Q: What does PBE0-D3(BJ)//ωB97X-D3(BJ) give for the vapor-phase ligand metathesis of Ti(CH3)Cl3 with SiH2Cl2 giving TiH(CH3)Cl2 and SiHCl3 (remark: not checked against measurements)?
A: The activation enthalpy at 298 K (from separated reactants, singlet path) is 105.3 kJ/mol.

Q: What does PBE0-D3(BJ)//ωB97X-D3(BJ) give for the reaction of WO(OH)2Cl2 with H2O to form WO(OH)3Cl and HCl in the gas phase (remark: the same calculation in ωB97M-V missed its lab check on activation energies; the saddle lies below the separated products)?
A: The activation enthalpy at 298 K (from separated reactants, singlet path) is -1.4 kJ/mol.

Q: What does PW6B95-D3(BJ)//ωB97X-D3(BJ) give for the reaction of Al(C2H5)2(OH) with H2O to form Al(C2H5)(OH)2 and C2H6 in the gas phase (remark: the same calculation in ωB97M-V missed its lab check on activation energies)?
A: The activation enthalpy at 298 K (from separated reactants, singlet path) is -11.6 kJ/mol.

Task: estimate the PW6B95-D3(BJ)//ωB97X-D3(BJ) result for the reaction of GeCl4 with PH3 to form GeCl3PH2 and HCl in the gas phase (remark: the same calculation in ωB97M-V missed its lab check on activation energies).
Answer: activation enthalpy at 298 K (from separated reactants, singlet path) 140.0 kJ/mol